First-principles data

GaN, Be_Ga defect, charge 0, spin 1/2, about C3v symmetry, nucleus: Ga with 4 N at 1.94 to 1.95 Å, 4.37 Å from the atom with the most spin, mean of 6 alike by DD-PBE0 on HSE06 geometries → e²qQ/h for ⁶⁹Ga 2.00 MHz, spin density integrated over the atom's Voronoi cell 0.001 electrons